Mg₂Ag₈Au (C2/m) was studied in DFT (r2SCAN), where its states at Fermi level with spin-orbit coupling equals 0.26 per eV per atom.

Yb₂PdGe₆ (Amm2) was studied in DFT (r2SCAN), where its states at Fermi level with spin-orbit coupling equals 1.31 per eV per atom.

Within DFT (r2SCAN), Y₄MgAu₅ (P4/mmm) is found to have a states at Fermi level with spin-orbit coupling of 0.51 per eV per atom.

ScHfZr₄ (Immm) was studied in DFT (r2SCAN), where its states at Fermi level with spin-orbit coupling equals 0.50 per eV per atom and its cohesive energy with spin-orbit coupling equals 5.43 eV/atom.

Within DFT (r2SCAN), LaPdAuZn (R3m) is found to have a states at Fermi level with spin-orbit coupling of 0.46 per eV per atom.

Co2Ni2Pt (C2/m) was studied in DFT (r2SCAN), where its states at Fermi level with spin-orbit coupling equals 0.94 per eV per atom and its cohesive energy with spin-orbit coupling equals 4.76 eV/atom.

HfFeAl₃ (Pnma) was studied in DFT (r2SCAN), where its states at Fermi level with spin-orbit coupling equals 0.42 per eV per atom and its cohesive energy with spin-orbit coupling equals 4.55 eV/atom.

TiTaWAl (P4mm) was studied in DFT (r2SCAN), where its states at Fermi level with spin-orbit coupling equals 0.49 per eV per atom and its cohesive energy with spin-orbit coupling equals 6.08 eV/atom.

Sc₃IrGe₃ (Cmcm) was studied in DFT (r2SCAN), where its states at Fermi level with spin-orbit coupling equals 0.64 per eV per atom.

Within DFT (r2SCAN), YbMgGa₄ (P6̄m2) is found to have a states at Fermi level with spin-orbit coupling of 0.27 per eV per atom.

Within r2SCAN+rVV10, Ba₂ScHfS₆ (Fm3̄m) is found to have a states at Fermi level with spin-orbit coupling of 0.40 per eV per atom.

Within DFT (r2SCAN), Rb₂Ta₃MoO₁₂ (R3̄m) is found to have a states at Fermi level with spin-orbit coupling of 0.40 per eV per atom.